Calculated properties

With SG4, we obtain for ZrTi3Si4 (Cm) (+2% uniaxial strain along [100], other dimensions held) an average DOS within approximately ±0.2 eV of the Fermi level of 0.380 states/eV per atom, a strain energy Es of 3.825 meV per atom and a uniaxial stress (tension positive) of 4.260 GPa.

Calculations on Sr2CaPbTe4 (P2/m, no. 10) (ε = +1.5% along [001], all other strain components zero) with DFT (r2SCAN) yield a mean nearest-neighbour distance of 3.283 Å, a smallest first-neighbour distance of lead of 3.284 Å and a maximum distance from Pb to its first-shell neighbors of 3.308 Å.